Simulation summary

monoclinic ZnHg2BiI3 (space group Pm) by HSE06 (remark: doubtful: it includes the strain energy of another functional's geometry) -> Hg3BiI3–Zn3BiI3 mixing energy (Pm endmembers as reference) 2.986 meV atom⁻¹